Calculated properties

DFT-r2SCAN gives the (100) face of Heusler Pd2TiAl (terminated by TiAl over 2 Pd) a work function Φ of 3.92 eV. DFT-r2SCAN predicts that RhSb (Pnma) has a computed SOC-corrected band gap of 0.00 eV.